{"compound": "Al2Pt3Ni3", "space_group": "Fmmm, No. 69", "method": "PET-OMat-S (machine-learned potential)", "volume [Å³/atom]": 13.3}
{"compound": "Fe3Co5", "space_group": "R-3m", "system": "neutral Fe vacancy (site 2 of 2), 32-atom cell, Fe-rich", "method": "r2SCAN", "defect formation energy [eV]": 2.13}
{"compound": "BeAg2SiS4", "space_group": "I-4", "system": "Ga substituting for Si, 1 in 5", "method": "r2SCAN", "lattice constant a [Å]": 5.624, "lattice constant c [Å]": 9.729, "mean distance from the doped site to its 4 nearest neighbours [Å]": 2.272, "change in volume per atom [%]": 0.652}
{"compound": "lithium niobite (LiNbO2)", "system": "Ge_Li center, substituted fraction x = 1/8", "method": "PBEsol", "calculated widest gap near the Fermi level [eV]": 1.570, "calculated gap between filled and empty levels [eV]": 0.000}
{"compound": "PdNi2InSb", "space_group": "P3m1", "system": "neutral Ni-on-Pd antisite, 30-atom cell, from the pure elements", "method": "optPBE-vdW", "remark": "doubtful: it includes the strain energy of another functional's geometry", "defect formation energy [eV]": 0.46}
{"compound": "InCdSbSe", "space_group": "R3m, No. 160", "method": "TASK", "hole mass (harmonic mean over directions) [m_e]": 0.134}
{"compound": "Zn2RhY3", "space_group": "P4/mmm, No. 123", "system": "Co_Rh center, substituted fraction x = 1/4", "method": "PBEsol+SOC", "density of states within about 0.4 eV of the Fermi level [states/eV per atom]": 0.748, "net spin moment of the cell [μB]": 0.440, "largest spin moment on one atom [μB]": 0.797, "largest orbital moment on one atom, in size [μB]": 0.069}
{"compound": "Y4SnC2Bi", "space_group": "P-6m2", "system": "neutral Y vacancy (site 1 of 2), 32-atom cell, from the pure elements", "method": "PBEsol", "remark": "doubtful", "defect formation energy [eV]": 4.78}
{"compound": "Rb2TeCl4I2", "space_group": "I4/m, No. 87", "method": "LAK", "mean electron mass [m_e]": 0.60}
{"compound": "Al4Cu3Mn", "space_group": "P4/mmm, No. 123", "method": "SevenNet-l3i5 (machine-learned potential)", "volume [Å³/atom]": 13.3}
{"compound": "GaZnHf4", "space_group": "P4/mcc, No. 124", "system": "Si_Ga center, substituted fraction x = 1/4", "method": "r2SCAN", "substitution energy [eV]": -0.94}
{"compound": "SnAg2Se3", "space_group": "Cm, No. 8", "system": "Se_i^0 center, 36-site supercell", "method": "HSE06", "calculated widest gap near the Fermi level [eV]": 0.918, "calculated gap between filled and empty levels [eV]": 0.918, "experiment": "undoped SnAg2Se3 (phase not stated): band gap = 0.81 eV (293 K, photoelectric gap, photoconductivity)"}